DFT results

Si₅C (space group Imm2, No. 44), at 4.5 GPa by HSE => volume per atom 15.7 Å³/atom
GeSi₂ (space group Imma, No. 74), -0.5% uniaxial strain along [010] by r²SCAN => volume per atom 20.8 Å³/atom
CaSrSb (space group I4/mmm, No. 139), at 2 GPa by vdW-DF-C09 => volume per atom 31.7 Å³/atom
InSbGeTe₄ (space group R3m, No. 160), +2% biaxial strain in the (0001) plane by r²SCAN+rVV10 => volume per atom 30.9 Å³/atom